DFT results

According to r2SCAN, the (001) surface plane of Ti3CuGa3 in C2/m, monoclinic (13.4 Å film) has an average nearest-neighbor distance ⟨dNN⟩ of 2.535 Å, a distance between the top and bottom atomic planes of the slab of 11.86 Å and a shortest interatomic contact of 2.381 Å. According to r2SCAN, the (010) surface plane of Ta3Mo in P21/m, monoclinic (9.2 Å film) has an average nearest-neighbor distance ⟨dNN⟩ of 2.696 Å, a distance between the top and bottom atomic planes of the slab of 6.881 Å and a shortest interatomic contact of 2.678 Å. At the PBEsol level, a (110)-oriented slab of NbRuRhAl (about 8 Å thick, with Cu for the outermost Al) shows an average nearest-neighbor distance ⟨dNN⟩ of 2.554 Å, a thickness between the outermost atoms of 6.627 Å and a distance from a substituent to the closest unsubstituted atom of the slab of 2.626 Å. At the r2SCAN level, the (100) surface of MnNiCu2 in I-4m2 (5.4 Å film) shows an average nearest-neighbor distance ⟨dNN⟩ of 2.484 Å, a distance between the top and bottom atomic planes of the slab of 3.820 Å and a shortest interatomic contact of 2.426 Å. According to PBEsol, the (11-20) surface plane of NaSmSe2 in R-3m, rhombohedral (8.4 Å film) has an average nearest-neighbor distance ⟨dNN⟩ of 2.839 Å, a distance between the top and bottom atomic planes of the slab of 6.418 Å and a shortest interatomic contact of 2.787 Å. According to PBEsol, a (11-20) film of Gd2O3 (about 7 Å thick, with Sc for the outermost Gd) has an average nearest-neighbor distance ⟨dNN⟩ of 2.053 Å, a thickness between the outermost atoms of 5.554 Å and a distance from a substituent to the closest unsubstituted atom of the slab of 1.950 Å. According to PBEsol, a (10-10)-oriented slab of Hf6Sb2As (about 13 Å thick (on the ordered crystal's own axes), with Zr for the outermost Hf) has an average nearest-neighbor distance ⟨dNN⟩ of 2.767 Å, a thickness between the outermost atoms of 11.09 Å and a distance from a substituent to the closest unsubstituted atom of the slab of 2.737 Å. According to PBEsol, a (110) film of Y4AgAl3 (about 10 Å thick, with In for the outermost Al) has an average nearest-neighbor distance ⟨dNN⟩ of 3.036 Å, a thickness between the outermost atoms of 7.941 Å and a distance from a substituent to the closest unsubstituted atom of the slab of 3.084 Å. According to r2SCAN, the (010) surface plane of Ca3Al2Ge4 in C2/m, monoclinic (6.1 Å film) has an average nearest-neighbor distance ⟨dNN⟩ of 2.659 Å, a distance between the top and bottom atomic planes of the slab of 4.781 Å and a shortest interatomic contact of 2.458 Å. At the PBEsol level, a (110)-oriented slab of V2Mo (about 11 Å thick, with Si for the outermost V) shows an average nearest-neighbor distance ⟨dNN⟩ of 2.535 Å, a thickness between the outermost atoms of 8.393 Å and a distance from a substituent to the closest unsubstituted atom of the slab of 2.518 Å. According to PBEsol, the (010) surface of YNbO4 in P2/c (16.2 Å film) has an average nearest-neighbor distance ⟨dNN⟩ of 1.941 Å, a distance between the top and bottom atomic planes of the slab of 15.45 Å and a shortest interatomic contact of 1.833 Å. According to PBEsol, the (11-20) surface of PbHfO3 in R-3 (11.3 Å film) has an average nearest-neighbor distance ⟨dNN⟩ of 2.083 Å, a distance between the top and bottom atomic planes of the slab of 10.12 Å and a shortest interatomic contact of 1.959 Å. According to r2SCAN, the (110) surface plane of Ir2PdGa3 in P4/mmm, tetragonal (10.3 Å film) has an average nearest-neighbor distance ⟨dNN⟩ of 2.553 Å, a distance between the top and bottom atomic planes of the slab of 9.207 Å and a shortest interatomic contact of 2.507 Å. At the r2SCAN level, the (11-20) surface plane of InAuSb2 in P3m1, trigonal (8.6 Å film) shows an average nearest-neighbor distance ⟨dNN⟩ of 2.686 Å, a distance between the top and bottom atomic planes of the slab of 7.851 Å and a shortest interatomic contact of 2.623 Å. At the PBEsol level, the (100) surface plane of SnSeTe in C2/m, monoclinic (5.8 Å film) shows an average nearest-neighbor distance ⟨dNN⟩ of 2.816 Å, a distance between the top and bottom atomic planes of the slab of 3.485 Å and a shortest interatomic contact of 2.744 Å. According to r2SCAN, the (001) surface of AuAg6Zn2 in C2/m (9.5 Å film) has an average nearest-neighbor distance ⟨dNN⟩ of 2.686 Å, a distance between the top and bottom atomic planes of the slab of 7.785 Å and a shortest interatomic contact of 2.623 Å. At the r2SCAN level, the (010) surface plane of In2Ga3AsSb4 in Imm2, orthorhombic (4.4 Å film) shows an average nearest-neighbor distance ⟨dNN⟩ of 2.614 Å, a distance between the top and bottom atomic planes of the slab of 3.487 Å and a shortest interatomic contact of 2.543 Å. At the HSE06 level, the (11-20) surface plane of Pb2CdSeTe2 in P3m1, trigonal (8.7 Å film) shows an average nearest-neighbor distance ⟨dNN⟩ of 2.851 Å, a distance between the top and bottom atomic planes of the slab of 7.612 Å and a shortest interatomic contact of 2.635 Å. At the PBEsol level, the (11-20) surface plane of Fe4PtNi3 in R3m, rhombohedral (3.8 Å film) shows an average nearest-neighbor distance ⟨dNN⟩ of 2.358 Å, a distance between the top and bottom atomic planes of the slab of 2.762 Å and a shortest interatomic contact of 2.224 Å. At the PBEsol level, a (110) film of Sc2RuIr (about 9 Å thick, with Ag for the outermost Ir) shows an average nearest-neighbor distance ⟨dNN⟩ of 2.706 Å, a thickness between the outermost atoms of 6.799 Å and a distance from a substituent to the closest unsubstituted atom of the slab of 2.805 Å. At the r2SCAN level, the (010) surface plane of Hf2NiGeSi in C2/m, monoclinic (7.7 Å film) shows an average nearest-neighbor distance ⟨dNN⟩ of 2.470 Å, a distance between the top and bottom atomic planes of the slab of 6.117 Å and a shortest interatomic contact of 2.199 Å. At the r2SCAN level, the (101) surface of TaMo3 in P4/nmm (9.2 Å film) shows an average nearest-neighbor distance ⟨dNN⟩ of 2.638 Å, a distance between the top and bottom atomic planes of the slab of 8.527 Å and a shortest interatomic contact of 2.500 Å. At the r2SCAN+D3(BJ) level, an atomically thin sheet of Al3B5N5P3 in Cm, monoclinic (2 layers) shows an average nearest-neighbor distance ⟨dNN⟩ of 1.665 Å. At the HSE06 level, the (100) surface of RbMgBi in P4/nmm (4.9 Å film) shows an average nearest-neighbor distance ⟨dNN⟩ of 3.120 Å, a distance between the top and bottom atomic planes of the slab of 3.389 Å and a shortest interatomic contact of 2.873 Å. At the HSE06 level, the (11-20) surface plane of HfZr2SiC4 in P3m1, trigonal (8.6 Å film) shows an average nearest-neighbor distance ⟨dNN⟩ of 2.025 Å, a distance between the top and bottom atomic planes of the slab of 7.186 Å and a shortest interatomic contact of 1.792 Å. According to PBEsol, the (110) surface plane of β-Co (6.1 Å film) has an average nearest-neighbor distance ⟨dNN⟩ of 2.352 Å, a distance between the top and bottom atomic planes of the slab of 4.673 Å and a shortest interatomic contact of 2.337 Å. At the r2SCAN level, the (100) surface plane of CrB-type VB (4.5 Å film) shows an average nearest-neighbor distance ⟨dNN⟩ of 1.951 Å, a distance between the top and bottom atomic planes of the slab of 2.875 Å and a shortest interatomic contact of 1.716 Å. According to r2SCAN, the (100) surface plane of Mg3Ru in I4/mmm, tetragonal (6.1 Å film) has an average nearest-neighbor distance ⟨dNN⟩ of 2.709 Å and a shortest interatomic contact of 2.548 Å. At the r2SCAN level, the (0001) surface of Ba3Sr3Ca in P63/m (6.9 Å film) shows an average nearest-neighbor distance ⟨dNN⟩ of 4.102 Å, a distance between the top and bottom atomic planes of the slab of 3.543 Å and a shortest interatomic contact of 3.991 Å. According to HSE06, the (10-11) surface of Y4Zr3O12 in R-3 (9.6 Å film) has an average nearest-neighbor distance ⟨dNN⟩ of 2.062 Å, a distance between the top and bottom atomic planes of the slab of 9.199 Å and a shortest interatomic contact of 1.928 Å. At the r2SCAN+D3(BJ) level, an atomically thin sheet of TaPtSe5 in Cmcm, orthorhombic (1 layer) shows an average nearest-neighbor distance ⟨dNN⟩ of 2.533 Å, a thickness between the outermost atoms of 3.963 Å, a lattice parameter a of 3.511 Å and a cell parameter along the b axis of 14.30 Å. According to PBEsol, a (010)-oriented slab of TiNiCu2 (about 8 Å thick (on the ordered crystal's own axes), with Pt for the outermost Cu) (remark: doubtful: the cells may differ in a second way, such as a distortion that only some of them made, so their differences needn't come from the stated change) has an average nearest-neighbor distance ⟨dNN⟩ of 2.473 Å, a thickness between the outermost atoms of 6.168 Å and a distance from a substituent to the closest unsubstituted atom of the slab of 2.500 Å.